| crystal | symmetry | theory | density of states at the Fermi level with spin-orbit coupling [per eV per atom] |
|---|---|---|---|
| PtCu4Au3 | I4/mmm | DFT (r2SCAN) | 0.27 |